We ran r2SCAN on P_{O} in ZnO (zinc(II) oxide) (charge -1, atom: Zn with 3 O at 2.00 Å and 1 P at 2.21 Å, 2.2 Å from the defect) and found that its ground-state Bader charge of Zn is 1.05 e and its Δq_Bader(Zn) relative to the pristine bulk is -0.22 e.
We ran r2SCAN on Sn on Ga's site next to a vacancy of Zn in InGaZnO4 (space group P2/m) (Ga and Zn ordered in rows, charge -1) and found that its QTAIM charge of a single Zn atom 4.3 Å away from the defect centre is 1.33 e and its QTAIM charge of a single Ga atom 4.3 Å away from the defect centre is 1.93 e.
When ZnS (zinc sulphide) (space group F-43m, #216) is calculated with r2SCAN, the Bader charge of Zn (on the site beside 4 S) is 0.94 e and the Bader charge of S (on the site beside 4 Zn) is -0.94 e.
We ran r²SCAN+rVV10 on lone Zn atom on a substrate-free pristine GaS single layer (at its adsorption site) and found that its Bader charge on the Zn atom is 0.03 e, its Hirshfeld moment on Zn is 0.00 Bohr magnetons, its net spin moment is 0 Bohr magnetons and its minimum Zn–S distance is 3.71 Å.
We ran r²SCAN+rVV10 on 1H-MoS2 monolayer, free-standing, with two side-by-side S vacancies in the upper S plane and one Zn atom (at its adsorption site for approach from above) and found that its Bader charge on the Zn atom is 0.33 e, its Hirshfeld moment on Zn is 0.17 Bohr magnetons, its net spin moment is 2 Bohr magnetons and its minimum Zn–Mo distance is 2.60 Å.